Simulation summary

Formula & Space group & Functional & Remark & Highest zone-center phonon [cm⁻¹] \\
\hline
Mo4Ag3 & Fmmm & EAM (force field) & doubtful: it relaxed to a cell whose proportions differ from the given one's by over 8%; without LO-TO splitting & 248 \\